Formula, Symmetry, Case, Method, Remark, Result
arsenopyrite-type RuSbTe, P21/c, -, r2SCAN+SOC, "The undoped crystal's own electrons and holes change the coefficient by 10 μV/K or more up to 10¹⁸ per cm³ at 600 K and up to 10¹⁹ at 900 K, and the second set's often at heavier doping and lower temperature too. Those values hang on the gap, and on giving electrons and holes the same relaxation time. r2SCAN usually makes a gap too narrow. HSE06 gives these bands a gap of 1.05 eV", undoped electrical conductivity over relaxation time along the best-conducting direction at 600 K 0.013 ×10¹⁸ per Ω m s; undoped electrical conductivity over relaxation time along the best-conducting direction at 900 K 0.21 ×10¹⁸ per Ω m s; undoped conductivity-to-relaxation-time ratio in the second most conductive principal direction at 600 K 0.011 ×10¹⁸ per Ω m s; undoped conductivity-to-relaxation-time ratio in the second most conductive principal direction at 900 K 0.19 ×10¹⁸ per Ω m s; undoped electrical conductivity over relaxation time along the third principal axis at 600 K 0.0080 ×10¹⁸ per Ω m s; undoped electrical conductivity over relaxation time along the third principal axis at 900 K 0.15 ×10¹⁸ per Ω m s
InGaS2, I4/mcm, -, HSE06+SOC, -, intrinsic conductivity per unit relaxation time (σ/τ) at room temperature 1.4 ×10¹⁸ per Ω m s; intrinsic conductivity per unit relaxation time (σ/τ) at T = 600 K 4.1 ×10¹⁸ per Ω m s; intrinsic conductivity per unit relaxation time (σ/τ) at T = 900 K 7.8 ×10¹⁸ per Ω m s
monoclinic Bi2AsS2, #12, holes, r2SCAN+SOC, "The undoped crystal's own electrons and holes change the coefficient by 10 μV/K or more up to 10¹⁹ per cm³ at 300 K, up to 10¹⁹ at 600 K and up to 10²⁰ at 900 K, and the second set's often at heavier doping and lower temperature too. Those values, of which some even have their sign reversed, hang on the gap, and on giving electrons and holes the same relaxation time. r2SCAN usually makes a gap too narrow. HSE06 gives these bands a gap of 0.12 eV", thermoelectric power (TEP) at 900 K with doping of 1e+18 per cubic centimetre -45 uV/K; thermoelectric power (TEP) at 900 K with doping of 1e+19 per cubic centimetre -25 uV/K; thermoelectric power (TEP) at 900 K with doping of 1e+20 per cubic centimetre 88 uV/K; thermoelectric power (TEP) at 900 K with doping of 1e+21 per cubic centimetre 51 uV/K
La6UO12, R-3, at 600 K, DFT-r2SCAN, -, "single-grain lattice thermal conductivity κl (a axis, 100 nm grain) 1.9 W/(m·K); intragranular κ_lat along the b axis (grain size 100 nm) 1.9 W/(m·K); single-grain lattice thermal conductivity κl (c axis, 100 nm grain) 2.1 W/(m·K)"